r²SCAN+rVV10 gives amorphous (Si0.75Ge0.25)O2 (remark: a learned potential made the glass) a density (d) of 2.611 g/cm³, a modulus of elasticity of 61.6 GPa, a mean number of nearest neighbours around a cation of 4.00, an average distance between bonded atoms of 1.651 Å and an E_form of -2.65 eV/atom.